Computed values

aqueous cleavage of the B-N bond of B(NH2)(OH)-NHB(NH2)2 (a cluster model of boron nitride) by HF with H3O⁺, 3 further explicit waters, etchant at 1 mol/L, its parts already together, associative path by B3LYP-D4/C-PCM (remark: this method missed its lab check; probably overstates the barrier, as another protonated group would leave first; rough, as its top isn't a saddle) → increase in Gibbs energy at 25 °C across the pair of points setting the barrier in ωB97M-V 68.2 kJ/mol
the aqueous oxidation of the Si-Si bond of Si(SiH3)(OH)F-SiH3 (a cluster model of silicon) by H2O2, 3 further explicit waters, etchant at 1 mol/L, multistep oxidation by B3LYP-D4/C-PCM (remark: this method missed its lab check) → increase in Gibbs energy at 25 °C across the pair of points setting the barrier in ωB97M-V 70.9 kJ/mol
the aqueous cleavage of the Si-O bond of Si(OH)3-OSi(OH)3 (a cluster model of SiO2) by OH⁻, no further explicit waters, etchant at 1 mol/L, associative path by B3LYP-D4/C-PCM (remark: this method missed its lab check; with so few waters the separated reactants lie too high, so the etchant seems too reactive) → increase in Gibbs energy at 25 °C across the pair of points setting the barrier in ωB97M-V 52.3 kJ/mol
aqueous cleavage of the Si-O bond of Si(OSiH3)2(CH3)-OSiH3 (a cluster model of a low-k organosilicate) by acetic acid, 3 further explicit waters, etchant at 1 mol/L, direct path with no adduct by B3LYP-D4/C-PCM (remark: this method missed its lab check) → increase in Gibbs energy at 25 °C across the pair of points setting the barrier in ωB97M-V 99.2 kJ/mol